Calculated properties

Within r²SCAN with spin–orbit coupling, V6MoFe5 [Immm] is found to have a MAE per unit volume of 0.020 MJ/m³ and a magnetocrystalline anisotropy energy of 0.0018 meV per magnetic atom.
Fe1 Hf6 P2 [#189] was studied in r²SCAN with spin–orbit coupling, where its MAE per unit volume equals 0.88 MJ/m³ and its magnetocrystalline anisotropy energy equals 0.88 meV per magnetic atom.
Within r²SCAN with spin–orbit coupling, Co7 P4 [#187] is found to have a MAE per unit volume of 0.042 MJ/m³ and a magnetocrystalline anisotropy energy of 0.0078 meV per magnetic atom.
Within r²SCAN with spin–orbit coupling, As3 Co4 S5 [#146] is found to have a MAE per unit volume of 0.10 MJ/m³ and a magnetocrystalline anisotropy energy of 0.037 meV per magnetic atom.
Within r²SCAN with spin–orbit coupling, Ba2 O6 Os1 Y1 [#225] is found to have a MAE per unit volume of 1.95 MJ/m³ and a magnetocrystalline anisotropy energy of 1.8 meV per magnetic atom.
Fe2Ni6Rh [C2/m] was studied in r²SCAN with spin–orbit coupling, where its MAE per unit volume equals 0.22 MJ/m³, its magnetocrystalline anisotropy energy equals 0.018 meV per magnetic atom, its anisotropy field equals 0.43 T, its magnetic hardness parameter equals 0.41 and its upper bound on (BH)_max equals 298 kJ/m³.
Within r²SCAN with spin–orbit coupling, Fe5 Ta1 Ti6 [#71] is found to have a MAE per unit volume of 0.49 MJ/m³, a magnetocrystalline anisotropy energy of 0.10 meV per magnetic atom, an anisotropy field of 4.5 T, a magnetic hardness parameter of 2.86 and an upper bound on (BH)_max of 15 kJ/m³.
Cr1 Fe2 Rh9 [#123] was studied in r²SCAN with spin–orbit coupling, where its MAE per unit volume equals 0.13 MJ/m³, its magnetocrystalline anisotropy energy equals 0.043 meV per magnetic atom, its anisotropy field equals 0.65 T, its magnetic hardness parameter equals 0.81 and its upper bound on (BH)_max equals 48 kJ/m³.
Within r²SCAN with spin–orbit coupling, As2 Fe1 O8 Sc1 [#119] is found to have a MAE per unit volume of 0.0086 MJ/m³ and a magnetocrystalline anisotropy energy of 0.0072 meV per magnetic atom.
B3 Fe1 Mn1 [#63] was studied in r²SCAN with spin–orbit coupling, where its MAE per unit volume equals 0.53 MJ/m³ and its magnetocrystalline anisotropy energy equals 0.065 meV per magnetic atom.
C2 Cu1 Ga1 Mn4 [#187] was studied in r²SCAN with spin–orbit coupling, where its MAE per unit volume equals 0.24 MJ/m³ and its magnetocrystalline anisotropy energy equals 0.034 meV per magnetic atom.
Within r²SCAN with spin–orbit coupling, Sc4TiAl3 [P4/mmm] is found to have a MAE per unit volume of -0.0001 MJ/m³ and a magnetocrystalline anisotropy energy of -0.0001 meV per magnetic atom.
Within r²SCAN with spin–orbit coupling, Mn4 Nb2 Si5 [#72] is found to have a MAE per unit volume of 0.093 MJ/m³ and a magnetocrystalline anisotropy energy of 0.021 meV per magnetic atom.
Within r²SCAN with spin–orbit coupling, HfFe6Ga6 [Immm] is found to have a MAE per unit volume of 0.44 MJ/m³, a magnetocrystalline anisotropy energy of 0.083 meV per magnetic atom, an anisotropy field of 1.2 T, a magnetic hardness parameter of 0.83 and an upper bound on (BH)_max of 160 kJ/m³.
Within r²SCAN with spin–orbit coupling, Eu2 N8 Si5 [#31] is found to have a MAE per unit volume of 0.72 MJ/m³, a magnetocrystalline anisotropy energy of 0.41 meV per magnetic atom, an anisotropy field of 2.0 T, a magnetic hardness parameter of 1.06 and an upper bound on (BH)_max of 162 kJ/m³.
In1 Ta1 Ti4 [#12] was studied in r²SCAN with spin–orbit coupling, where its MAE per unit volume equals 0.60 MJ/m³ and its magnetocrystalline anisotropy energy equals 0.10 meV per magnetic atom.
Within r²SCAN with spin–orbit coupling, CmVO4 [#141] is found to have a MAE per unit volume of 2.20 MJ/m³ and a magnetocrystalline anisotropy energy of 1.2 meV per magnetic atom.
Cu1 Fe2 Pd5 [#139] was studied in r²SCAN with spin–orbit coupling, where its MAE per unit volume equals -0.55 MJ/m³ and its magnetocrystalline anisotropy energy equals -0.19 meV per magnetic atom.
Within r²SCAN with spin–orbit coupling, Fe2 Mn1 Zn6 [#12] is found to have a MAE per unit volume of 0.077 MJ/m³, a magnetocrystalline anisotropy energy of 0.019 meV per magnetic atom, an anisotropy field of 0.23 T, a magnetic hardness parameter of 0.37 and an upper bound on (BH)_max of 110 kJ/m³.
Bi1 Ti1 Zr2 [#123] was studied in r²SCAN with spin–orbit coupling, where its MAE per unit volume equals 0.084 MJ/m³ and its magnetocrystalline anisotropy energy equals 0.047 meV per magnetic atom.
Within r²SCAN with spin–orbit coupling, Au3 Cr1 [#194] is found to have a MAE per unit volume of -0.63 MJ/m³ and a magnetocrystalline anisotropy energy of -0.27 meV per magnetic atom.
Within r²SCAN with spin–orbit coupling, Co2 Ga1 Ti3 [#123] is found to have a MAE per unit volume of -0.038 MJ/m³ and a magnetocrystalline anisotropy energy of -0.010 meV per magnetic atom.
Al1 Cr1 Ti2 [#123] was studied in r²SCAN with spin–orbit coupling, where its MAE per unit volume equals -0.0019 MJ/m³ and its magnetocrystalline anisotropy energy equals -0.0007 meV per magnetic atom.
Within r²SCAN with spin–orbit coupling, Cr1 Cu3 S4 [#121] is found to have a MAE per unit volume of 0.045 MJ/m³ and a magnetocrystalline anisotropy energy of 0.039 meV per magnetic atom.
Within r²SCAN with spin–orbit coupling, F8 Na2 Pb1 Rb1 [#10] is found to have a MAE per unit volume of 0.0010 MJ/m³ and a magnetocrystalline anisotropy energy of 0.0006 meV per magnetic atom.
Fe4Pt5Al [P4/mmm] was studied in r²SCAN with spin–orbit coupling, where its MAE per unit volume equals 3.21 MJ/m³, its magnetocrystalline anisotropy energy equals 0.70 meV per magnetic atom, its anisotropy field equals 6.7 T, its magnetic hardness parameter equals 1.67 and its upper bound on (BH)_max equals 287 kJ/m³.
Cr4 Mn1 [#12] was studied in r²SCAN with spin–orbit coupling, where its MAE per unit volume equals 0.044 MJ/m³ and its magnetocrystalline anisotropy energy equals 0.0037 meV per magnetic atom.
CrNi2Pd [P4/mmm] was studied in r²SCAN with spin–orbit coupling, where its MAE per unit volume equals -0.14 MJ/m³ and its magnetocrystalline anisotropy energy equals -0.045 meV per magnetic atom.
Within r²SCAN with spin–orbit coupling, Hf1 Mn4 Ta1 [#164] is found to have a MAE per unit volume of 2.35 MJ/m³ and a magnetocrystalline anisotropy energy of 0.33 meV per magnetic atom.
Within r²SCAN with spin–orbit coupling, Ni10 Y1 Zr1 [#47] is found to have a MAE per unit volume of 0.18 MJ/m³, a magnetocrystalline anisotropy energy of 0.017 meV per magnetic atom, an anisotropy field of 1.8 T, a magnetic hardness parameter of 1.87 and an upper bound on (BH)_max of 13 kJ/m³.
As1 N1 V3 [#63] was studied in r²SCAN with spin–orbit coupling, where its MAE per unit volume equals 0.021 MJ/m³ and its magnetocrystalline anisotropy energy equals 0.0040 meV per magnetic atom.
Al1 Sn1 V4 [#123] was studied in r²SCAN with spin–orbit coupling, where its MAE per unit volume equals -0.21 MJ/m³ and its magnetocrystalline anisotropy energy equals -0.030 meV per magnetic atom.